Calculated properties

We ran r²SCAN+rVV10//rev-vdW-DF2 on Ir(acac)(CO)2 adsorbed on Ir(111) precovered with 5.0 C2H5 per nm² (1.61 nm² cell, acac: acetylacetonate) (remark: a rough estimate, and no saddle) and found that its molecular penetration barrier of the covering layer, gas-phase reference is 0.36 eV. We ran r²SCAN+rVV10//rev-vdW-DF2 on SiH₂Cl₂ on the N(CH₃)₂-modified NbSi₂(101̄2) slab (silicon termination, initial N(CH₃)₂ surface density 3.9 per nm²) (A = 1.53 nm²) (remark: a rough estimate, and no saddle; the path's top lies elsewhere) and found that its molecular penetration barrier of the covering layer, gas-phase reference is 0.21 eV.